Computed values

Crystal; System; Theory; Remark; Base-10 logarithm of the reverse rate constant (s⁻¹) including zero-point energy at 125 °C; Base-10 logarithm of the reverse rate constant (s⁻¹) including zero-point energy at 400 °C
SiO2 on Si(110); Si dangling bond (backed by three Si, a centre of the Pb family) near the interface, 0.7 Å into the Si from interface 2, total charge 0, reaction: Si• + H2O → Si-OH + H; HISS + transition-state theory with a kT/h prefactor; "one path at one site in one model; the bonds that change differ from those named; the released atom ends up bonded, not free; the products have a lower arrangement; not checked against measurements"; 5.9; 9.0
an O vacancy near the interface of amorphous HfO2 on amorphous SiO2; 0.3 Å into the amorphous HfO2 from interface 1, total charge 0, reaction: the O vacancy + H2 → 2 H on its cations; RPBE + transition-state theory with a kT/h prefactor; "one path at one site in one model; the H2 is bound to the site; not checked against measurements"; -1.7; 4.5
C dangling bond (three Si back bonds) near the interface of SiO₂ with the polar faces of 4H-SiC; 0.8 Å into the 4H-SiC from interface 2, the C face, (000-1), of 4H-SiC against SiO2, total charge 0, reaction: C• + H2 → C-H + H; LC-ωPBE + transition-state theory with a kT/h prefactor; "one path at one site in one model; the products have a lower arrangement; the same calculation in HSE06 missed its lab check"; 9.5; 11.1
Ga dangling bond with two As and one O back-bond near the Al₂O₃/cation-terminated In₀.₅Ga₀.₅As(001) interface; 0.5 Å into the In0.5Ga0.5As from interface 1, the upper cation-terminated (001) face of In0.5Ga0.5As against Al2O3, total charge +1, reaction: Ga-H → bare Ga + H in a nearby bond; r²SCAN + transition-state theory with a kT/h prefactor; "one path at one site in one model; the bonds that change differ from those named; a higher saddle may be missing; not checked against measurements"; 1.5; 6.4
O vacancy near the interface of La-doped HfO2/SiO2 on Si(001); 1.8 Å into the amorphous HfO2 from interface 2, the first interface of SiO2 with HfO2, total charge +1, reaction: H in the O vacancy → the vacancy + H on a nearby anion; HSE06 + transition-state theory with a kT/h prefactor; "one path at one site in one model; the products have a lower arrangement; not checked against measurements"; 5.3; 8.6
host O atom near the interface of a-SiO₂ on a-InGaZnO₄ (model 2); 2.1 Å into the amorphous InGaZnO4 from interface 2, total charge +1, reaction: O-H → H on another O, sought towards the channel's middle; r²SCAN + transition-state theory with a kT/h prefactor; "one path at one site in one model; an end point may not be fully relaxed; not checked against measurements"; -5.7; 2.1
an O vacancy near the interface of amorphous HfO2 on amorphous In2O3; 0.3 Å into the amorphous In2O3 from interface 2, total charge +1, reaction: H in the O vacancy → the vacancy + H on a nearby anion; HISS + transition-state theory with a kT/h prefactor; "one path at one site in one model; the products have a lower arrangement; not checked against measurements"; 3.6; 7.6
an O vacancy near the interface of amorphous Al2O3 on amorphous InGaZnO4; 0.4 Å into the amorphous Al2O3 from interface 2, total charge 0, reaction: the O vacancy + H2 → 2 H on its cations; r²SCAN + transition-state theory with a kT/h prefactor; "one path at one site in one model; the H2 is bound to the site; not checked against measurements"; 0.7; 5.9
a regular Si-Si bond near the interface of SiO2 on Si0.75Ge0.25(001) strained to Si; 1.6 Å into the Si0.75Ge0.25 from interface 1, total charge 0, reaction: Si-Si + HF → Si-F + H-Si; HISS + transition-state theory with a kT/h prefactor; "one path at one site in one model; the products have a lower arrangement; not checked against measurements"; -9.0; 0.2
Si(001)/Si₂N₂O interface; Si dangling bond (backed by three Si, a centre of the Pb family) near the interface, 0.8 Å into the Si from interface 1, total charge 0, reaction: Si• + H2 → Si-H + H; r²SCAN+rVV10 + transition-state theory with a kT/h prefactor; "one path at one site in one model; the released atom ends up bonded, not free; an end point may not be fully relaxed; more than one step, with one saddle converged; the products have a lower arrangement; the same calculation in HSE06 missed its lab check"; 6.3; 9.2
dangling bond on an N atom bonded to two Si, near the Si₃N₄–Si(001) interface; 3.0 Å into the amorphous Si3N4 from interface 1, total charge 0, reaction: N• + H2 → N-H + H; RPBE + transition-state theory with a kT/h prefactor; "one path at one site in one model; the released atom ends up bonded, not free; an end point may not be fully relaxed; not checked against measurements"; 1.5; 6.4
near-interfacial V_O in an amorphous Al₂O₃/In₃GaZn₂O₈ bilayer, both layers amorphous; 0.4 Å into the amorphous Al2O3 from interface 2, total charge +1, reaction: H in the O vacancy → the vacancy + H on a nearby anion; r²SCAN + transition-state theory with a kT/h prefactor; "one path at one site in one model; the products have a lower arrangement; not checked against measurements"; 8.9; 10.8
a regular Hf-O bond near the interface of amorphous HfO2 on amorphous Al2O3; 1.3 Å into the amorphous HfO2 from interface 1, total charge 0, reaction: Hf-O + H2 → Hf-H + H-O; r²SCAN+rVV10 + transition-state theory with a kT/h prefactor; "one path at one site in one model; the bonds that change differ from those named; not checked against measurements"; 4.9; 8.4